First-principles data

* In2AsBi (space group No. 99), 2D form, 1 layer: r2SCAN+D3(BJ) average nearest-neighbor distance ⟨dNN⟩ 2.841 Å, geometric thickness (center to center of the outermost atoms) 3.626 Å, a 4.509 Å
* MoP (space group P-6m2): DFT (PBEsol) density of states within about 0.2 eV of the Fermi energy 0.385 states/eV per atom, average Fermi velocity 6.291 10⁵ m/s
* thortveitite-type Cd2As2O7 (space group C2/m), (110) surface, 5.5 Å film: DFT (PBEsol) calculated min. direct gap 2.205 eV
* delta′-NbN (space group P63/mmc), (11-20) surface, 4.5 Å film: DFT (PBE) average nearest-neighbor distance ⟨dNN⟩ 2.036 Å, slab thickness d between the centres of the outermost atoms 2.933 Å, minimum atomic pair distance r_min 2.004 Å
* MgCdTe2 (space group No. 115), iodine replacing tellurium, 1 in 16: SevenNet-0 (machine-learned potential) substitutional energy -0.16 eV
* MoRuNi (space group No. 12), (001) slab, 18.0 Å film: DFT (PBEsol) work function 4.90 eV
* InGa2As3 (space group P3m1), Sn substituting for As (site 5 of 6), 1 in 18: DFT (PBE) substitutional energy 1.52 eV
* GeSi2O6 (space group No. 5), neutral germanium vacancy defect, 36-atom cell: HSE06@PBE calculated maximum bandgap in the neighbourhood of the Fermi energy 3.056 eV, calculated E_gap (HOMO-LUMO) 2.429 eV, total magnetic moment per cell 4 μB, max. atomic spin moment ms 0.515 μB
* HfMoN2 (space group No. 187), (11-20) slab, 8.8 Å film: DFT (PBEsol) specific surface energy 2.39 J m-2
* orthorhombic BaBr2, (001) slab, 4.9 Å film: PBE0@PBE calculated electronic band gap 6.96 eV
* CaZn2Sb2, (10-11)-oriented slab, about 14 Å thick: DFT (r2SCAN) CBM depth below vacuum 3.52 eV
* Ba2ZrTiO6 (space group No. 225): rigid-ion Morse (force field) average volume per atom 13.7 Å3/atom
* NiAs-type MoN (space group No. 194), (10-10) slab, 7.5 Å film: DFT (PBE) work function 4.03 eV; vs observed: MoN (phase not stated): work function = 5.33 eV (capacitor top electrode material)
* Ba2SrCaTi4O12 (space group No. 139): rigid-ion Morse (force field) Hill-averaged shear modulus GH 90.34 GPa, Hill-averaged Young's modulus 229.6 GPa, highest Γ-point phonon frequency of the simulation cell 831.4 cm^-1, Poisson's ratio νH in the Hill approximation 0.271, vL (polycrystal) 7.353 km/s, aggregate shear-wave velocity VS 4.124 km/s
* RuCo3Ni2 (space group Pmmm), (110) surface, 8.1 Å film: DFT (PBEsol) average nearest-neighbor distance ⟨dNN⟩ 2.415 Å, slab thickness d between the centres of the outermost atoms 6.114 Å, minimum atomic pair distance r_min 2.371 Å
* 2H-SnS2, 2D form, 1 layer: hybrid DFT (HSE06) calculated min. direct gap 2.703 eV; vs observed: bulk SnS2 (CdI2 type (C6), P-3m1): smallest direct gap = 2.88 eV (direct transition, optical absorption)
* W2Mo5 (space group C2/m), (001) surface, 15.7 Å film: r2SCAN+SOC (remark: doubtful: it includes the strain energy of another functional's geometry) specific surface energy 3.40 J m-2
* MnP-type PtSi, (010) slab, 5.4 Å film: DFT (PBE) work function 4.73 eV; vs observed: PtSi (Pnma): work function = 5.4 eV (approximate mid-value of reported values)
* TaNbC2 (space group No. 187), vanadium replacing tantalum (site 1 of 2), 1 in 9: DFT (r2SCAN) density of states within about 0.4 eV of the Fermi energy 0.426 states/eV per atom
* Janus SnSSe (space group P3m1), sheet, 1 layer: PBE+D3(BJ) cleaving energy 0.34 J m-2
* AuInTe2 (space group No. 160), (11-20) slab, 6.8 Å film: DFT (PBEsol) average nearest-neighbor distance ⟨dNN⟩ 2.711 Å, slab thickness d between the centres of the outermost atoms 5.299 Å, minimum atomic pair distance r_min 2.659 Å
* C54 TiGe2 (space group Fddd), neutral Ti vacancy, 36-atom cell: r2SCAN+D3(BJ)-ATM density of states within about 0.4 eV of the Fermi energy 0.423 states/eV per atom
* ScGaAl2O6 (space group R3): DFT (LDA) average volume per atom 9.3 Å3/atom
* HfTaNbC3 (space group No. 44): DFT (LDA) density of states within about 0.4 eV of the Fermi energy 0.287 states/eV per atom
* In5P4As (space group No. 119): MACE-MPA-0+D3(BJ) (machine-learned potential) E_form -0.18 eV per atom
* Be3CuO4 (space group No. 38), fluorine replacing oxygen (next to 4 Be), 1 in 16: DFT (PBE) (remark: doubtful) density of states within about 0.4 eV of the Fermi energy 0.228 states/eV per atom, spin polarisation near the Fermi level -59.24 %
* zinc-blende SiGe: PET-OMat-S (machine-learned potential) Hill-averaged shear modulus GH 53.19 GPa, Hill-averaged Young's modulus 128.2 GPa, enthalpy of mixing ΔH_mix with respect to pure Fd-3m silicon and Fd-3m germanium 25.55 meV/atom, Poisson's ratio νH in the Hill approximation 0.205, vL (polycrystal) 6.134 km/s, aggregate shear-wave velocity VS 3.737 km/s
* TaAsP (space group No. 12), (110) slab, 12.3 Å film: DFT (r2SCAN) specific surface energy 1.48 J m-2
* H4CdZnO4 (space group P2/m): r2SCAN+D3(BJ) calculated maximum bandgap in the neighbourhood of the Fermi energy 2.555 eV, calculated E_gap (HOMO-LUMO) 2.555 eV
* PbSnSeS (space group No. 5): rev-vdW-DF2 (remark: doubtful: it includes the strain energy of another functional's geometry) E_form -0.56 eV per atom
* CeAuSn (space group No. 186): DFT (r2SCAN) density of states within about 0.4 eV of the Fermi energy 0.450 states/eV per atom, spin polarisation near the Fermi level 74.54 %, max. atomic spin moment ms 1.000 μB
* MgZnO2 (space group No. 156), (11-20) slab, 4.9 Å film: DFT (PBE) specific surface energy 1.14 J m-2